Simulation summary

| Crystal | System | Method | Remark | Result |
|---|---|---|---|---|
| a free-standing (001) film of 6 cation layers cut from monoclinic (P21/c) ZrO2 | 2×1 cell, bare, doped with 1 Ge for Zr per 54 Å² cell, dopants in the middle layers | r2SCAN on r2SCAN+rVV10 geometries | not checked against measurements; the doped film is only metastable | solution energy (taking up rutile GeO2 and giving off monoclinic ZrO2) 0.584 eV per Ge; magnitude of the change on doping in the vacuum-level step 0.16 eV |
| cubic BN | S(N)-C(N) pair, charge +1, spin 1/2, about Cs symmetry, nucleus: B with 3 N at 1.54 to 1.55 Å and 1 C at 1.70 Å, 1.7 Å from the atom with the most spin | HSE06 | - | quadrupole coupling eQVzz/h of ¹¹B 1.02 MHz; field-gradient asymmetry η 0.13; net spin on the atom (in its Voronoi cell) 0.124 electrons; net s spin on the atom (in its PAW sphere) 0.009 electrons; net p spin on the atom (in its PAW sphere) 0.090 electrons |
| a-Ga-Zn-O (cation ratio Ga:Zn = 5:1) | O atom (bonded to 2 Ga and 1 Zn; 2.54 Å from the defect) at an O vacancy holding one H (charge -1; as H on metal; the missing O was bonded to 2 Ga and 1 Zn; nearest metals Ga at 1.6 Å, Ga at 1.6 Å, Zn at 2.3 Å, Ga at 2.9 Å and Ga at 3.1 Å) | r2SCAN | not checked against measurements; a learned potential made the glass; metals trap two of the electrons; without the cell's charged background, about 0.2 eV higher per unit of positive charge; with the core hole its sign may differ | initial-state O 1s binding-energy shift (relative to its element's mean in the defect-free film) -0.43 eV; initial-state O 1s binding-energy shift (relative to the same atom without the defect) -0.42 eV |
| reaction of Zr(N(CH3)2)4 with AlH3 in the gas phase to give ZrH(N(CH3)2)3 and AlH2(N(CH3)2) | - | collision-limit rate theory on ωB97M-V//ωB97X-D3(BJ) | not checked against measurements; no saddle was found, and the real rate may be far lower; the pair may be trapped as a complex | log10 of an upper bound on the rate constant in cm³ molecule⁻¹ s⁻¹ (100 °C, high-pressure limit) -9.4; log10 of an upper bound on the rate constant in cm³ molecule⁻¹ s⁻¹ (200 °C, high-pressure limit) -9.3; log10 of an upper bound on the rate constant in cm³ molecule⁻¹ s⁻¹ (300 °C, high-pressure limit) -9.3; log10 of an upper bound on the rate constant in cm³ molecule⁻¹ s⁻¹ (400 °C, high-pressure limit) -9.3 |
| a-In-Ga-O (cation ratio In:Ga = 1:1) | In atom (bonded to 5 O; 3.98 Å from the defect) at an O vacancy with one H 3.2 Å away (charge -1; as H on metal; the missing O was bonded to 3 In and 1 Ga; the metals nearest to the vacant site are Ga at 1.7 Å, In at 1.8 Å, In at 2.5 Å, Ga at 3.6 Å and Ga at 3.7 Å) | LAK on r2SCAN geometries | such values missed their lab check, which had only other elements; a learned potential made the glass; metals trap two of the electrons, and in HSE06 such forms are almost never as stable as charge +1 | quadrupole coupling C_Q of ¹¹⁵In -373 MHz |
| a-In–Ga–Zn–O with cation ratio In:Ga:Zn = 1:2:1 | Zn atom (bonded to 4 O at 1.89 to 2.23 Å), defect-free, melt-quenched sample 6 | HSE06 on r2SCAN geometries | such values missed their lab check; a learned potential made the glass | quadrupole coupling C_Q of ⁶⁷Zn 27.8 MHz |
| m-ZrO2 | Zn(Zr) defect, net charge -2 e | r2SCAN + T-matrix | not checked against measurements; the defect's scattering is probably a little low; a charged defect's resonance can depend on the cell's size; the host's anharmonic force constants fit less well than usual | lowest resonant phonon-scattering frequency (sharp or broad, from the scattering phase shifts) 2.7 THz |
| one O2 molecule + free-standing holey graphene (six-atom ring vacancy, 6 rim atoms each decorated with a single H) | - | r2SCAN+rVV10 | - | zero-point correction to the energy relative to the free gas (at the transition state for passing through) 0.034 eV |
| interstitial H in amorphous In-Ga-Zn oxide (In:Ga:Zn = 2:2:1) | mean over sites | DD-PBE0 + transition-state theory with r2SCAN prefactors | a learned potential made the glass; not checked against measurements; leaves out hops that are too fast for the theory, which lowers the mean | log10 of the lowest-barrier hop's rate per second (charge +1, the proton moves to another O, at 250 °C) 7.1; log10 of the lowest-barrier hop's rate per second (charge +1, the proton moves to another O, at 400 °C) 8.4 |
| gas-phase dissociation B(CH2Ph)Cl2 → B(CH2Ph)Cl + Cl | - | CCSD(T)//ωB97X-D3(BJ) | not checked against measurements | bond dissociation energy at 0 K 5.19 eV |
| the aqueous conversion of [As(C3H2O4)(OH)2]⁻ (seesaw, singlet, ligand bound by 2 carboxyl O) to [AsO(C3H2O4)]⁻ (trigonal pyramidal, singlet, ligand bound by 2 carboxyl O) | balanced by liquid water; ligand, in any protonation state: malonate | ωB97M-V/SMD//B3LYP-D4 with no outer waters | not checked against measurements | standard Gibbs energy change at 25 °C 12.7 kJ/mol |
| the reaction Ti(cyclo[CCHCHCHCHCH])* → Ti* + cyclo[CCHCHCHCHCH]* on Si/Ti-terminated C54-TiSi2(131) (axes a < b < c) | - | rev-vdW-DF2 | this method missed its lab check | activation barrier from the adsorbed reactant 1.70 eV |